Computed values

When an ordered monolayer of the thiol C18H38S (R-SH → RS* + H*, R = octadecyl, H* on a surface anion) on adsorbate-free RuO2(110) (1-molecule cell, 2.55 molecules/nm²) is calculated with rev-vdW-DF2 (remark: r2SCAN+rVV10's magnetism here may be an artefact; without spin, though the layer may be magnetic), the number of gauche torsions along the tails, Ng is 0 per cell, the mean number of surface anchoring bonds is 1 per molecule and the molecule–substrate bond length d(S–Ru) is 2.33 Å.
When an ordered monolayer of the aminosilane C14H16F17NSi (O-H* + R-SiMe2(NMe2) → O-SiMe2R* + HNMe2, R = 1H,1H,2H,2H-perfluorodecyl) on Si(111), with one OH on each top Si atom (2-molecule cell, 2.23 molecules/nm²) is calculated with rev-vdW-DF2, the number of gauche torsions along the tails, Ng is 1 per cell, the mean number of surface anchoring bonds is 1 per molecule and the average distance from the adsorbate's Si to the surface O atoms it is bonded to is 1.66 Å.
We ran rev-vdW-DF2 on an ordered monolayer of the alcohol C12H26O (R-OH → RO* + ½ H2, R = dodecyl) on unmodified rhodium (111) (1-molecule cell, 4.02 molecules/nm²) and found that its number of gauche torsions along the tails, Ng is 0 per cell, its mean number of surface anchoring bonds is 2 per molecule and its average distance from the adsorbate's O to the surface Rh atoms it is bonded to is 2.12 Å.
We ran rev-vdW-DF2 on an ordered monolayer of the alkyne C12H5F17 (R-C≡CH → RCC* + ½ H2, R = 1H,1H,2H,2H-perfluorodecyl) on bare Co(0001) (2.72 molecules per nm², 1 per cell) and found that its number of gauche torsions along the tails, Ng is 0 per cell, its mean number of surface anchoring bonds is 6 per molecule and its average distance from the adsorbate's C to the surface Co atoms it is bonded to is 1.99 Å.
We ran rev-vdW-DF2 on an ordered monolayer of the thiol C18H38S (R-SH → RS* + ½ H2, R = octadecyl) on unmodified rhenium (0001) (1-molecule cell, 5.08 molecules/nm²) and found that its number of gauche torsions along the tails, Ng is 0 per cell, its mean number of surface anchoring bonds is 3 per molecule and its average distance from the adsorbate's S to the surface Re atoms it is bonded to is 2.58 Å.
We ran rev-vdW-DF2 on an ordered monolayer of the sulfonic acid C18H38O3S (R-SO3H → RSO3* + H*, R = octadecyl, H* on a surface anion) on pristine m-ZrO2(001) (1-molecule cell, 3.73 molecules/nm²) and found that its number of gauche torsions along the tails, Ng is 0 per cell, its mean number of surface anchoring bonds is 3 per molecule and its average distance from the adsorbate's O to the surface Zr atoms it is bonded to is 2.39 Å.
We ran rev-vdW-DF2 on an ordered monolayer of the amine C12H27N (R-NH2 → RNH2*, R = dodecyl) on unmodified ruthenium (10-10) (2-molecule cell, 3.49 molecules/nm²) and found that its number of gauche torsions along the tails, Ng is 0 per cell, its mean number of surface anchoring bonds is 1 per molecule and its average distance from the adsorbate's N to the surface Ru atoms it is bonded to is 2.19 Å.
We ran rev-vdW-DF2 on an ordered monolayer of the alcohol C10H5F17O (R-OH → RO* + ½ H2, R = 1H,1H,2H,2H-perfluorodecyl) on unmodified nickel (111) (1-molecule cell, 3.21 molecules/nm²) and found that its number of gauche torsions along the tails, Ng is 0 per cell, its mean number of surface anchoring bonds is 3 per molecule and its average distance from the adsorbate's O to the surface Ni atoms it is bonded to is 1.96 Å.
When an ordered monolayer of the alcohol C12H26O (R-OH → RO* + ½ H2, R = dodecyl) on bare RuAl(110) (3.99 molecules per nm², 1 per cell) is calculated with rev-vdW-DF2 (remark: r2SCAN+rVV10's magnetism here may be an artefact), the number of gauche torsions along the tails, Ng is 0 per cell, the mean number of surface anchoring bonds is 3 per molecule, the average distance from the adsorbate's O to the surface Al atoms it is bonded to is 2.00 Å and the molecule–substrate bond length d(O–Ru) is 2.34 Å.
When an ordered monolayer of the phosphonic acid C12H27O3P (R-PO(OH)2 → RPO3H* + H*, R = dodecyl, H* on a surface anion) on adsorbate-free MgO(100) (2-molecule cell, 3.25 molecules/nm²) is calculated with rev-vdW-DF2, the number of gauche torsions along the tails, Ng is 0 per cell, the mean number of surface anchoring bonds is 2 per molecule and the average distance from the adsorbate's O to the surface Mg atoms it is bonded to is 2.04 Å.
When an ordered monolayer of the thiol C18H38S (R-SH → RS* + ½ H2, R = octadecyl) on unmodified titanium (0001) (2-molecule cell, 5.39 molecules/nm²) is calculated with rev-vdW-DF2 (remark: r2SCAN+rVV10's magnetism here may be an artefact; without spin, though the layer may be magnetic), the number of gauche torsions along the tails, Ng is 0 per cell, the mean number of surface anchoring bonds is 4 per molecule and the average distance from the adsorbate's S to the surface Ti atoms it is bonded to is 2.54 Å.
We ran rev-vdW-DF2 on an ordered monolayer of the alkene C14H28 (C-H* + R-CH=CH2 → C-CH2CH2R*, R = dodecyl) on diamond(111):H at full coverage (one H per topmost C atom) (1-molecule cell, 4.56 molecules/nm²) and found that its number of gauche torsions along the tails, Ng is 0 per cell, its mean number of surface anchoring bonds is 1 per molecule and its bond length from the molecule's C to the surface's C is 1.59 Å.
We ran rev-vdW-DF2 on an ordered monolayer of the thiol C10H5F17S (R-SH → RS* + ½ H2, R = 1H,1H,2H,2H-perfluorodecyl) on clean θ-TaN(0001) (Ta-terminated) (1-molecule cell, 2.69 molecules/nm²) and found that its number of gauche torsions along the tails, Ng is 0 per cell, its mean number of surface anchoring bonds is 3 per molecule and its average distance from the adsorbate's S to the surface Ta atoms it is bonded to is 2.55 Å.
We ran rev-vdW-DF2 on an ordered monolayer of the thiol C11H25NS (R-SH → RS* + H*, R = 11-aminoundecyl, H* on a surface anion) on bare anatase TiO2(101) slab (1-molecule cell, 2.58 molecules/nm²) (remark: protons moved, so the layer isn't quite the equation's product) and found that its number of gauche torsions along the tails, Ng is 0 per cell, its mean number of surface anchoring bonds is 1 per molecule and its molecule–substrate bond length d(S–Ti) is 2.70 Å.
When an ordered monolayer of the aminosilane C15H36N2Si (O-H* + R-SiMe2(NMe2) → O-SiMe2R* + HNMe2, R = 11-aminoundecyl) on α-Al2O3(0001) hydroxylated to 15.3 bridge-bonded OH per nm² (2-molecule cell, 2.04 molecules/nm²) is calculated with rev-vdW-DF2, the number of gauche torsions along the tails, Ng is 0 per cell, the mean number of surface anchoring bonds is 1 per molecule and the average distance from the adsorbate's Si to the surface O atoms it is bonded to is 1.67 Å.